Calculated properties

When substitutional N on an O site near the amorphous HfO2/amorphous InGaZn4O7 interface (0.7 Å from interface 2 in a-HfO2, coordinated by 3 Hf) is calculated with HISS (remark: one site in one model; a metastable level in HSE06; the same calculation in HSE06 missed its lab check), the (0/-1) charge transition level above the VBM of amorphous InGaZn4O7 is 2.78 eV.